Calculated properties

With r2SCAN+rVV10, we obtain for Cd2PbS3 (P63mc) a computed minimum direct energy gap of 1.973 eV.

With DD-r2SCANH, we obtain for TeAsCl (P3m1) a computed minimum direct energy gap of 1.864 eV.

Calculations on ordered K2NaP0.5Sb0.5 (P-6m2) with HISS yield a computed minimum direct energy gap of 1.058 eV, a m_h* (harmonic average over directions) of 0.638 m0, a Voigt–Reuss–Hill shear modulus of 10.78 GPa, a Hill Young's modulus E_H of 26.74 GPa, a C11 of 34.77 GPa and a C12 of 12.24 GPa.

Calculations on K2PbSe2O8 (R-3m) (-2.4% biaxial strain in the (11-20) plane) with TPSSh yield a computed minimum direct energy gap of 5.250 eV.